r2SCAN, for the best-conducting or the mean polarisation run on rhombohedral La2PSe (R-3m) finished: lowest plasmon resonance energy (max-conductivity or avg. polarization) = 1.52 eV
PBEsol, for the best-conducting or the mean polarisation run on orthorhombic K3Tl4Te4 (Immm), wavelength: 555, thickness: 200 (remark: above a zero of ε1 at 0.80 eV that is too damped to count) finished: lowest plasmon resonance energy (max-conductivity or avg. polarization) = 10.14 eV
r2SCAN, for the best-conducting or the mean polarisation run on tetragonal Fe5Zn4 (I4/mmm) finished: lowest plasmon resonance energy (max-conductivity or avg. polarization) = 15.28 eV
r2SCAN, for the best-conducting or the mean polarisation run on orthorhombic La3RhSn (Pnma) (remark: above a zero of ε1 at 0.41 eV that is too damped to count) finished: lowest plasmon resonance energy (max-conductivity or avg. polarization) = 11.82 eV
r2SCAN, for the best-conducting or the mean polarisation run on tetragonal Nb5Sb4 (I4/m) (remark: above a zero of ε1 at 0.39 eV that is too damped to count) finished: lowest plasmon resonance energy (max-conductivity or avg. polarization) = 18.64 eV
r2SCAN, for the best-conducting or the mean polarisation run on ScTiN2 (R-3m) finished: lowest plasmon resonance energy (max-conductivity or avg. polarization) = 1.98 eV
r2SCAN, for the best-conducting or the mean polarisation run on monoclinic Y5Ge2O12 (C2/m) finished: lowest plasmon resonance energy (max-conductivity or avg. polarization) = 1.08 eV
r2SCAN, for the best-conducting or the mean polarisation run on rhombohedral Y3Th2 (R-3m) finished: lowest plasmon resonance energy (max-conductivity or avg. polarization) = 12.54 eV
r2SCAN, for the best-conducting or the mean polarisation run on tetragonal SrPd2Sb2 (P4/nmm) (remark: above a zero of ε1 at 2.50 eV that is too damped to count) finished: lowest plasmon resonance energy (max-conductivity or avg. polarization) = 13.43 eV
r2SCAN+rVV10, for the best-conducting or the mean polarisation run on tetragonal MgNiIn4 (I4/mcm) finished: lowest plasmon resonance energy (max-conductivity or avg. polarization) = 12.11 eV
r2SCAN, for the best-conducting or the mean polarisation run on rhombohedral Ta5Mo4Fe (R-3m), wavelength: 633, thickness: 10 (remark: above a zero of ε1 at 2.30 eV that is too damped to count) finished: lowest plasmon resonance energy (max-conductivity or avg. polarization) = 15.16 eV
PBEsol, for the best-conducting or the mean polarisation run on orthorhombic Li2Ti3O6 (Fddd), wavelength: 633, thickness: 10 finished: lowest plasmon resonance energy (max-conductivity or avg. polarization) = 1.87 eV
r2SCAN+rVV10, for the best-conducting or the mean polarisation run on Nd2InGa2 (P4/mbm) (remark: above a zero of ε1 at 0.48 eV that is too damped to count) finished: lowest plasmon resonance energy (max-conductivity or avg. polarization) = 13.03 eV
r2SCAN+rVV10, for the best-conducting or the mean polarisation run on CuNb2Te4 (Pm) (remark: above a zero of ε1 at 1.51 eV that is too damped to count) finished: lowest plasmon resonance energy (max-conductivity or avg. polarization) = 18.19 eV
r2SCAN+rVV10, for the best-conducting or the mean polarisation run on tetragonal Ti2NbBi (P4/mmm) (remark: above a zero of ε1 at 0.58 eV that is too damped to count) finished: lowest plasmon resonance energy (max-conductivity or avg. polarization) = 17.68 eV
r2SCAN, for the best-conducting or the mean polarisation run on orthorhombic YZr2Sn (Cmcm) (remark: above a zero of ε1 at 0.43 eV that is too damped to count) finished: lowest plasmon resonance energy (max-conductivity or avg. polarization) = 14.60 eV
r2SCAN, for the best-conducting or the mean polarisation run on monoclinic Sc5S6 (C2/m) finished: lowest plasmon resonance energy (max-conductivity or avg. polarization) = 1.97 eV
r2SCAN, for the best-conducting or the mean polarisation run on hexagonal Zr6CuBi2 (P-62m) (remark: above a zero of ε1 at 0.82 eV that is too damped to count) finished: lowest plasmon resonance energy (max-conductivity or avg. polarization) = 16.54 eV
r2SCAN, for the best-conducting or the mean polarisation run on orthorhombic Ta2NbMoTe8 (Imm2) (remark: above a zero of ε1 at 0.76 eV that is too damped to count) finished: lowest plasmon resonance energy (max-conductivity or avg. polarization) = 18.97 eV
r2SCAN, for the best-conducting or the mean polarisation run on orthorhombic TlSn3Te4 (Cmmm) (remark: above a zero of ε1 at 0.79 eV that is too damped to count) finished: lowest plasmon resonance energy (max-conductivity or avg. polarization) = 14.52 eV
PBEsol, for the best-conducting or the mean polarisation run on Ca7Sb3N2 (I4/mmm), wavelength: 633, thickness: 10 (remark: above a zero of ε1 at 0.99 eV that is too damped to count) finished: lowest plasmon resonance energy (max-conductivity or avg. polarization) = 12.60 eV
r2SCAN, for the best-conducting or the mean polarisation run on orthorhombic Ta3Mo (Immm) (remark: above a zero of ε1 at 2.06 eV that is too damped to count) finished: lowest plasmon resonance energy (max-conductivity or avg. polarization) = 14.55 eV
r2SCAN, for the best-conducting or the mean polarisation run on PrNi2Bi2 (P4/nmm) (remark: above a zero of ε1 at 2.55 eV that is too damped to count) finished: lowest plasmon resonance energy (max-conductivity or avg. polarization) = 13.90 eV
r2SCAN, for the best-conducting or the mean polarisation run on Mn6Zn2CN (P4/mmm), wavelength: 633, thickness: 10 (remark: above a zero of ε1 at 0.91 eV that is too damped to count) finished: lowest plasmon resonance energy (max-conductivity or avg. polarization) = 15.07 eV